Simulation summary

formula & symmetry & case & functional & remark & result \\
\hline
Hf2V3Rh & #166 & - & vdW-DF2 & - & N(E) within ~0.2 eV of EF 0.767 states/eV per atom \\
KCN5O2 & #9 & -1.5% (001) biaxial strain & PET-MAD-S 1.6 (machine-learned potential) & - & E(ε) − E(0) 0.346 meV atom⁻¹; mean in-plane stress (negative in compression) -0.315 GPa \\
Ti3VO8 & C222 & -1.5% biaxial strain in the (100) plane & DFT (r2SCAN) & - & cell parameter a 5.434 angstrom; unit-cell edge length b 9.341 angstrom; unit-cell parameter c 5.261 angstrom; mass per unit volume 4.012 g/cm^3; average nearest-neighbor distance 1.921 angstrom; d_max from O to its first coordination shell 1.975 angstrom \\
Ba2Al3FeO8 & #143 & - & PBEsol+SOC & - & magnetization M 0.36 μ_B/atom \\
Pb3Sb2O8 & #12 & -3% (001) biaxial strain & r2SCAN+rVV10 & - & d_max from Sb to its first coordination shell 1.914 angstrom; (001) out-of-plane strain 4.192 % \\
Cu4Ca2SiGeS8 & Amm2 & - & SevenNet-l3i5 (machine-learned potential) & - & atomic volume 20.3 Å³/atom \\
Al2NAs & #51 & - & MN12-SX & - & theoretical Eg 1.04 eV \\
Y5NiSe4 & #87 & - & SOGGA & doubtful: it includes the strain energy of another functional's geometry & formation enthalpy -1.51 eV per atom \\
NaTe & P63/mmc & at 0.5 GPa & DFT (r2SCAN) & doubtful: the cell's symmetry or starting geometry may have kept it from a lower structure & N(E) within ~0.4 eV of EF 0.407 states/eV per atom \\
NbCu & #123 & - & DFT (PBEsol) & - & N(E) within ~0.2 eV of EF 0.870 states/eV per atom; mean Fermi speed 5.082 10⁵ m/s \\
NiCuAl4 & #156 & - & DFT (r2SCAN) & - & atomic volume 13.8 Å³/atom \\
MgLa2 & #139 & external pressure of 3 GPa & DFT (PBEsol) & - & N(E) within ~0.2 eV of EF 1.074 states/eV per atom; mean Fermi speed 3.776 10⁵ m/s \\
EuNi4Sb2 & R-3m & - & MACE-MPA-0 (machine-learned potential) & - & atomic volume 17.8 Å³/atom \\
GeSiO4 & #109 & -3% (001) biaxial strain & DFT (PBEsol) & - & lowest Γ-point phonon frequency excluding acoustic modes (imaginary reported as negative) 170.2 cm-1; average high-frequency dielectric constant 3.871; polarization-averaged long-wavelength refractive index 1.968; birefringence Δn (ne − no) 0.090 \\
Sr6CSCl6 & #123 & - & DFT (r2SCAN) & - & theoretical Eg 0.00 eV \\
Pb4CdTe5 & #71 & - & PET-OMat-S (machine-learned potential) & - & atomic volume 34.1 Å³/atom \\
La2PbSnO6 & #146 & - & vdW-DF-C09 & - & theoretical min. direct gap 2.825 eV \\
TaV2W2Si10 & #139 & - & MACE-MPA-0 (machine-learned potential) & - & elastic stiffness coefficient c44 149.8 GPa; ν (Hill average) 0.242; longitudinal sound velocity vl (polycrystalline) 7.497 km/s; S-wave velocity of the polycrystalline material 4.374 km/s; Debye temperature from elastic constants 607.4 K \\
Ge2SnCl7F & #8 & - & rev-vdW-DF2 & - & atomic volume 25.6 Å³/atom \\
Hg6S2SeTe3 & #12 & - & WC & - & N(E) within ~0.4 eV of EF 0.492 states/eV per atom \\
CaMgF4 & #63 & - & vdW-DF2 & - & formation enthalpy -4.10 eV per atom \\
SrCaNb2O6 & #31 & - & hybrid DFT (HSE06) & - & theoretical Eg 0.00 eV \\
Cd2Ge2As3P & #5 & - & TASK & - & theoretical min. direct gap 0.831 eV \\
MnFe3 & #59 & - & SevenNet-0 (machine-learned potential) & - & Hill shear modulus 76.72 GPa; Young's modulus E in the Hill approximation 192.6 GPa; ν (Hill average) 0.255; longitudinal sound velocity vl (polycrystalline) 5.210 km/s; S-wave velocity of the polycrystalline material 2.989 km/s; Debye temperature from elastic constants 447.8 K \\